According to PBEsol (partly with r2SCAN force constants) + T-matrix and Boltzmann transport, Cu on C's site in 4H-SiC (P63mc) (4H polytype, quasi-cubic (k) C site, neutral, 3 unpaired electrons, 1e20 defects/cm³, averaged over directions) (remark: the same calculation in r2SCAN missed its lab check; leaves out scattering by the defect's spin or reorientation; from a small supercell, whose images affect the defect strongly) has a 300 K lattice thermal conductivity with phonon MFPs boundary-limited to 20 nm of 23.5 W/m-K, a 300 K lattice thermal conductivity with phonon MFPs boundary-limited to 100 nm of 48.2 W/m-K and a 300 K lattice thermal conductivity with phonon MFPs boundary-limited to 1000 nm of 79.4 W/m-K.
At the r2SCAN + T-matrix and Boltzmann transport level, the Sb(C) defect in cubic C (Fd3̄m, cubic) (charge +1, no free-carrier scattering, 1e20 defects/cm³) (remark: this method missed its lab check on dopants that give free carriers) shows a 300 K lattice thermal conductivity with phonon MFPs boundary-limited to 20 nm of 61.6 W/m-K, a 300 K lattice thermal conductivity with phonon MFPs boundary-limited to 100 nm of 162 W/m-K and a 300 K lattice thermal conductivity with phonon MFPs boundary-limited to 1000 nm of 287 W/m-K.
According to r2SCAN + T-matrix and Boltzmann transport, the Cd(Al) defect in wurtzite AlN (charge -1, no free-carrier scattering, 1e20 defects/cm³, averaged over directions) (remark: this method missed its lab check on dopants that give free carriers) has a phonon thermal conductivity at 300 K with the defect's mass mismatch but unchanged force constants of 145 W/m-K.
At the HSE06 (partly with r2SCAN force constants) + T-matrix and Boltzmann transport level, Re on Al's site in alpha-Al2O3 (R-3c) (charge +1, 3 unpaired electrons, no free-carrier scattering, 1e20 defects/cm³) (remark: the same calculation in r2SCAN missed its lab check on dopants that give free carriers; the defect's scattering is probably a little low; leaves out scattering by the defect's spin or reorientation; may not be converged in the phonon mesh) shows a κ_L (⊥ c, 300 K) of 24.4 W/m-K and a lattice thermal conductivity along the c axis at 300 K of 25.4 W/m-K.
At the r2SCAN + T-matrix and Boltzmann transport level, the Se(O) defect in beta-Ga₂O₃ (C2/m, monoclinic) (threefold (two octahedral Ga neighbors) O site, neutral, 1e20 defects/cm³, averaged over directions) (remark: this method missed its lab check) shows a 300 K lattice thermal conductivity with phonon MFPs boundary-limited to 20 nm of 5.37 W/m-K, a 300 K lattice thermal conductivity with phonon MFPs boundary-limited to 100 nm of 8.63 W/m-K and a 300 K lattice thermal conductivity with phonon MFPs boundary-limited to 1000 nm of 13.2 W/m-K.
At the r2SCAN + T-matrix and Boltzmann transport level, the Na(Si) defect in beta-Si₃N₄ (P6₃/m, hexagonal) (charge -3, no free-carrier scattering, 1e20 defects/cm³, averaged over directions) (remark: this method missed its lab check on dopants that give free carriers; the defect's scattering is probably a little low; this method makes the pure crystal's conductivity far too high) shows a lattice thermal conductivity κ_L at 300 K including only the force-constant perturbation of the defect of 63.4 W/m-K.
According to HSE06 (partly with r2SCAN force constants) + T-matrix and Boltzmann transport, the P(O) defect in rhombohedral ZnInGaO₄ (R3m, rhombohedral) (ordered model, (3 Ga + 1 Zn)-coordinated O site, charge +1, P relaxed off the site, no free-carrier scattering, 1e20 defects/cm³, averaged over directions) (remark: the same calculation in r2SCAN missed its lab check on dopants that give free carriers; the real, disordered material conducts heat much less well) has a phonon thermal conductivity at 300 K with the defect's mass mismatch but unchanged force constants of 25.3 W/m-K.
At the r2SCAN + T-matrix and Boltzmann transport level, the Y(Ge) defect in diamond-cubic Ge (Fd3̄m, cubic) (charge -1, Y relaxed off the site, no free-carrier scattering) (remark: this method missed its lab check on dopants that give free carriers; rough, as it's largely extrapolated to long waves; rough, as an atom is too loosely held to be harmonic) shows a lattice thermal conductivity at 300 K for a defect concentration of 1 × 10²¹ cm⁻³ of 6.35 W/m-K.
At the r2SCAN + T-matrix and Boltzmann transport level, Na on Sn's site in rutile SnO2 (P42/mnm) (charge -3, no free-carrier scattering, 1e20 defects/cm³) (remark: this method missed its lab check on dopants that give free carriers; the defect's scattering is probably a little low; the change in the bonds probably reaches beyond the atoms calculated) shows a κ_L (⊥ c, 300 K) of 29.7 W/m-K and a lattice thermal conductivity along the c axis at 300 K of 39.5 W/m-K.